formula & symmetry & case & method & remark & result & expt. \\
\hline
monoclinic Al$_{7}$Cu & P2/m & Sn on the Al site (Sn$_{Al}$) (site 2 of 5), 1 out of 28 & PBEsol & - & density of states within about 0.4 eV of the Fermi energy 0.397 states/eV per atom & - \\
tetragonal CoPt$_{2}$Fe & P4/mmm & Ga on the Fe site (Ga$_{Fe}$), 1 out of 8 & PBEsol & - & density of states within about 0.4 eV of the Fermi energy 0.879 states/eV per atom; spin polarisation of the electronic states near the Fermi level -39.44 %; total spin moment m$_{s}$ of the cell 40.19 μ_B; maximum atom-resolved spin moment 2.998 μ_B & - \\
BAlPSb & Pmm2 & - & r2SCAN & doubtful & density of states within about 0.4 eV of the Fermi energy 0.243 states/eV per atom & - \\
monoclinic Ni$_{4}$Pt$_{4}$Ge$_{3}$Si$_{5}$ & Pm & - & PBEsol & - & density of states within about 0.4 eV of the Fermi energy 0.290 states/eV per atom & - \\
tetragonal AuPd & P4/nmm & Cd on the Pd site (Cd$_{Pd}$), 1 out of 16 & PBE & doubtful & density of states within about 0.4 eV of the Fermi energy 0.668 states/eV per atom & - \\
cubic Ag & Fm-3m & - & PBEsol & - & density of states within about 0.4 eV of the Fermi energy 0.293 states/eV per atom & - \\
tetragonal PdCuFe$_{2}$N & P4/mmm & - & PBE & - & density of states within about 0.4 eV of the Fermi energy 0.762 states/eV per atom; spin polarisation of the electronic states near the Fermi level -68.86 %; maximum atom-resolved spin moment 2.608 μ_B & - \\
trigonal MoNbSSe$_{3}$ & P3m1 & As on the S site (As$_{S}$) (next to 3 Nb), 1 out of 6 & GFN1-xTB (tight binding) & doubtful: it relaxed to a cell whose proportions differ from the given one's by over 8% & density of states within about 0.4 eV of the Fermi energy 0.596 states/eV per atom & - \\
monoclinic Au$_{4}$NiFe$_{3}$ & P2/m & - & LDA & - & density of states within about 0.4 eV of the Fermi energy 0.947 states/eV per atom; spin polarisation of the electronic states near the Fermi level -57.47 %; maximum atom-resolved spin moment 2.678 μ_B & - \\
orthorhombic NiFeB & Amm2 & Pd on the Ni site (Pd$_{Ni}$) (site 2 of 3), 1 out of 8 & PBE & - & density of states within about 0.4 eV of the Fermi energy 0.819 states/eV per atom; spin polarisation of the electronic states near the Fermi level -34.35 %; total spin moment m$_{s}$ of the cell 16.22 μ_B; maximum atom-resolved spin moment 2.075 μ_B & - \\
rock-salt NbC & - & neutral N interstitial defect (N$_{i}$), 54-atom host supercell & r2SCAN+rVV10 & - & density of states within about 0.4 eV of the Fermi energy 0.336 states/eV per atom & - \\
cubic Co$_{2}$Zr & Fd-3m & - & PBEsol & - & density of states within about 0.4 eV of the Fermi energy 1.241 states/eV per atom & - \\
Mn2Al2PbGe & P4mm & - & LAK & - & density of states within about 0.4 eV of the Fermi energy 0.427 states/eV per atom; spin polarisation of the electronic states near the Fermi level -16.85 %; maximum atom-resolved spin moment 2.997 μ_B & - \\
hexagonal Nb$_{3}$TaN$_{4}$ & P-6m2 & - & PBEsol & - & density of states within about 0.4 eV of the Fermi energy 0.203 states/eV per atom; Hill shear modulus 218.3 GPa; isotropic Young's modulus in the Voigt–Reuss–Hill (VRH) scheme 541.7 GPa; elastic tensor component C$_{11}$ 639.6 GPa; elastic tensor component C$_{12}$ 225.0 GPa; elastic tensor component C$_{13}$ 184.7 GPa & - \\
trigonal Sc$_{2}$LuN$_{3}$ & P-3m1 & C on the N site (C$_{N}$) (next to 6 Sc), with 16.7% carbon & PBEsol & - & density of states within about 0.4 eV of the Fermi energy 0.175 states/eV per atom & - \\
Ni & I4/mmm & under +1.5% of biaxial strain in the (001) plane & optB88-vdW & - & density of states within about 0.4 eV of the Fermi energy 1.581 states/eV per atom; spin polarisation of the electronic states near the Fermi level -66.04 %; maximum atom-resolved spin moment 0.614 μ_B & unstrained Ni (fcc, Fm-3m): ordered moment = 0.6 μB (for Ni, 0 K, neutron diffraction) \\